Q: What does r²SCAN give for quartz-type BAsO4 (space group P3121)?
A: The bulk/shear modulus ratio is 1.33, the longitudinal sound velocity is 6.61 km s⁻¹, the v_t is 4.05 km s⁻¹, the average speed of sound is 4.47 km s⁻¹, the Debye temp. is 611 K and the κ_L,min is 1.7 W/m·K.

Q: What does r²SCAN give for Mg2Zn3Ga2 (space group C2/m) (remark: metallic, and in good metals electrons carry most of the heat)?
A: The bulk/shear modulus ratio is 2.61, the longitudinal sound velocity is 4.31 km s⁻¹, the v_t is 2.17 km s⁻¹, the average speed of sound is 2.44 km s⁻¹, the Debye temp. is 280 K and the κ_L,min is 0.72 W/m·K.

Task: estimate the r2SCAN+rVV10 result for C11H15N3O3 (space group P2_1).
Answer: bulk/shear modulus ratio 2.76, longitudinal sound velocity 3.47 km s⁻¹, v_t 1.72 km s⁻¹, average speed of sound 1.93 km s⁻¹, Debye temp. 280 K and κ_L,min 0.92 W/m·K

Task: estimate the r2SCAN+rVV10 result for antifluorite Li2Po.
Answer: bulk/shear modulus ratio 1.43, longitudinal sound velocity 3.07 km s⁻¹, v_t 1.85 km s⁻¹, average speed of sound 2.04 km s⁻¹, Debye temp. 209 K and κ_L,min 0.44 W/m·K

Q: What does r²SCAN give for Y2CuSi3 (space group Imm2) (remark: metallic, and in good metals electrons carry most of the heat)?
A: The bulk/shear modulus ratio is 1.51, the longitudinal sound velocity is 6.44 km s⁻¹, the v_t is 3.82 km s⁻¹, the average speed of sound is 4.23 km s⁻¹, the Debye temp. is 475 K and the κ_L,min is 1.1 W/m·K.

Task: estimate the r2SCAN+U result for MnTi2(PO4)3 (space group R-3c).
Answer: bulk/shear modulus ratio 2.28, longitudinal sound velocity 8.34 km s⁻¹, v_t 4.39 km s⁻¹, average speed of sound 4.91 km s⁻¹, Debye temp. 630 K and κ_L,min 1.8 W/m·K

Task: estimate the r2SCAN+rVV10 result for VTe2 (space group R3m).
Answer: bulk/shear modulus ratio 1.84, longitudinal sound velocity 2.96 km s⁻¹, v_t 1.66 km s⁻¹, average speed of sound 1.85 km s⁻¹, Debye temp. 185 K and κ_L,min 0.40 W/m·K

Task: estimate the r2SCAN+rVV10 result for SmOBr (space group P4/nmm).
Answer: bulk/shear modulus ratio 1.37, longitudinal sound velocity 3.42 km s⁻¹, v_t 2.08 km s⁻¹, average speed of sound 2.30 km s⁻¹, Debye temp. 251 K and κ_L,min 0.56 W/m·K